Calculated properties

[r2SCAN+U] La4MgTi3O12 (P-1): B_0 = 161 GPa
[r2SCAN] tetragonal Th3Mo2Os5 (No. 123): density = 15.98 g/cc, signed distance to the hull of all other phases (positive above) = 358 meV/atom, cohesive energy E_c = 6.83 eV/atom, density of states at the Fermi level = 0.79 per eV per atom
[r2SCAN] hexagonal Nb2Mn3Al(21-30) surface (No. 194): E_vac − E_F = 4.00 eV
[r2SCAN] triclinic K3NaAg4(NO3)4F4 (No. 1): density = 3.70 g/cc, signed distance to the hull of all other phases (positive above) = 26 meV/atom, cohesive energy E_c = 3.62 eV/atom
[r2SCAN] SrMgFe2 (I4/mmm): volume per atom = 23.7 Å³/atom
[r2SCAN+U+V (U and V by linear response)] rhombohedral double perovskite Sr2CrOsO6, element: Cr: maximum local magnetic moment (r2SCAN+U+V) = 2.41 μB
[r2SCAN] cubic Mn6IrGe (No. 225): density = 8.71 g/cc, signed distance to the hull of all other phases (positive above) = 49 meV/atom, cohesive energy E_c = 4.01 eV/atom, density of states at the Fermi level = 0.79 per eV per atom
[r2SCAN+rVV10] monoclinic B24C3O2 (No. 8): density = 2.59 g/cc, signed distance to the hull of all other phases (positive above) = 11 meV/atom, cohesive energy E_c = 6.63 eV/atom
[r2SCAN+rVV10] monoclinic Gd2IrO5 (No. 14) (remark: the magnetic order is undecided): net magnetic moment μ = 0.12 Bohr magnetons per atom
[PET-MAD, harmonic, on a structure that the potential relaxed and DFT didn't] trigonal Ti3AlP4 (No. 156): MLIP-predicted lowest ω_opt(Γ) (< 0 if imaginary) = 13 1/cm, highest Γ-point phonon frequency without LO-TO splitting (machine-learning potential) = 533 1/cm, minimum phonon frequency over cell-doubling q-points with a machine-learned interatomic potential (negative values denote imaginary frequencies) = 5 1/cm, imaginary soft-mode frequency from an ML potential (most negative value, 0 if none) = 0 1/cm, maximum phonon frequency (machine-learning potential) = 533 1/cm, average phonon frequency from a machine-learning interatomic potential = 278 1/cm
[r2SCAN+rVV10] InTe2 (P1): calculated E_g^dir = 0.38 eV
[r2SCAN] cubic Li11RhGa4 (No. 215): net magnetic moment μ = 0.00 Bohr magnetons per atom